rMS-RPBEl predicts that the (10-10) surface of La6RhCo2 (P-31m) (12.1 Å film) (remark: doubtful: it includes the strain energy of another functional's geometry) has a γ_surf of 0.88 J m-2.
PBEsol gives MoIr2Rh4Ga (No. 123) a bulk modulus B0 of 295 GPa.
r2SCAN predicts that C-site B (next to 2 Ta and 4 Ti) in TaTi3C4 (No. 221) (1 of 16 replaced) (remark: doubtful) has a substitution energy E_sub of 0.78 eV.
MACE-MPA-0 (machine-learned potential) gives ZrNb3Fe4P4 (No. 6) a Voigt–Reuss–Hill shear modulus of 122.3 GPa, a VRH-averaged elastic modulus E of 317.2 GPa, a highest zone-center phonon frequency of the computed cell of 408.7 cm^-1, an enthalpy of mixing ΔH_mix from the Pnma end members ZrFeP and NbFeP of 7.099 meV atom⁻¹, a νH of 0.296 and a longitudinal sound velocity vl (polycrystalline) of 7.473 km/s.
PBEsol predicts that the (10-10) surface of Sc2Au4ZnGa (No. 166) (6.6 Å thick film) has a DOS within ~0.2 eV of EF of 0.576 states/eV per atom.
BEEF-vdW gives Co-site Sn in full-Heusler FeCo2Ga (1 of 16 replaced) a DOS within ~0.4 eV of EF of 0.551 states/eV per atom, a spin polarization around the Fermi energy of -29.90 %, a total spin moment ms of the cell of 40.82 μB and a max. atomic spin moment ms of 2.821 μB.
PBEsol predicts that the (010) surface of Li3SbNi2O6 (No. 12) (8.9 Å thick film) has a γ_surf of 1.22 J m-2.
MACE-MPA-0 (machine-learned potential) predicts that a neutral Ca-on-Cu antisite in CaMg2Cu2 (No. 139) (25-atom supercell, referenced to the pure elements) has an E_form of 1.47 eV.
HSE06 predicts that Cd6S5Se (No. 21) has a ΔEf of -0.78 eV per atom.
TM gives Ti-site Pb (site 2 of 2) in ordered Hf0.25Zr0.25Ti0.5N (No. 99) (1 of 8 replaced) a DOS within ~0.4 eV of EF of 0.359 states/eV per atom.
HSE06 predicts that TaTi4Nb4 (No. 42) has a volume per atom of 17.5 A^3/atom.
PBEsol gives the (11-20) surface of wurtzite cadmium(II) oxide (No. 186) (5.4 Å thick film) an EA of 4.97 eV.
r2SCAN predicts that Sc-site Ti in Li2ScMnS4 (No. 10) (1 of 4 replaced) has a lattice constant a of 6.193 Å, a cell length b of 3.632 Å, a length of lattice vector c of 6.367 Å, an average bond length at the dopant site (6 nearest neighbors) of 2.448 Å and a lattice volume change on a per-atom basis of -0.605 %.
rMS-RPBEl predicts that the (100) surface of W2IrRh (No. 139) (5.8 Å thick film) has a calculated electronic band gap of 0.00 eV.
r2SCAN+D3(BJ) gives Ti2PdS6 (No. 2) a ΔEf of -1.08 eV per atom.
PBEsol predicts that Zr substituting for Ca in Ca2Mg3Ir (P63/mmc) (1 in 12) has a substitution energy E_sub of 0.18 eV.
r2SCAN predicts that Hf substituting for V (site 1 of 2) in VTaNbC3 (P3m1) (16.7% Hf) has a DOS within ~0.4 eV of EF of 0.404 states/eV per atom.
r2SCAN predicts that Ti substituting for Sc (site 2 of 3) in Sc3InN4 (Pmmn) (1 in 12) has a lattice constant a of 3.202 Å, a cell length b of 4.515 Å, a length of lattice vector c of 12.80 Å, an average bond length at the dopant site (6 nearest neighbors) of 2.173 Å and a lattice volume change on a per-atom basis of -1.075 %.
r2SCAN+SOC predicts that the (100) surface of yttrium tantalate (No. 31) (10.6 Å thick film) (remark: doubtful: the cells may differ in a second way, such as a distortion that only some of them made, so their differences needn't come from the stated change) has an ionisation energy of 5.95 eV.
HSE06 gives Ga substituting for Ge in BaAg2Ge2 (I4/mmm) (10% Ga) a DOS within ~0.4 eV of EF of 0.324 states/eV per atom.
rVV10 gives a neutral Mo-on-Ti antisite (6-fold site) in ordered TiMoS3.5Te0.5 (No. 156) (supercell size: 36 atoms) (remark: doubtful: the cell isn't fully relaxed) a DOS within ~0.4 eV of EF of 0.413 states/eV per atom, a spin polarization around the Fermi energy of 11.96 %, a total spin moment ms of the cell of 2.125 μB and a max. atomic spin moment ms of 0.307 μB.
r2SCAN gives Ta2RuCo5 (No. 65) a DOS within ~0.4 eV of EF of 0.916 states/eV per atom, a Voigt–Reuss–Hill shear modulus of 144.7 GPa, a VRH-averaged elastic modulus E of 369.2 GPa, a νH of 0.276, a longitudinal sound velocity vl (polycrystalline) of 6.018 km/s and a vt (polycrystal) of 3.350 km/s.
PET-MAD-S 1.6 (machine-learned potential) gives MgHg2Se3 (No. 8) a bulk modulus B0 of 46 GPa.
PBEsol predicts that Pb3ZnSTeSe2 (No. 38) has a volume per atom of 27.9 A^3/atom.